Simulation summary

We ran linear response in PBEsol on Ba<sub>3</sub>Pt<sub>4</sub>In<sub>4</sub> (space group Immm, orthorhombic) and found that its electron-phonon coupling λ is 0.32.